Simulation summary

compound & space group & system & functional & average volume per atom [A^3/atom] \\
\hline
WTa$_{2}$B$_{6}$ & R-3m & under uniaxial strain of +1% in the [11-20] direction & PET-OMat-S (machine-learned potential) & 9 \\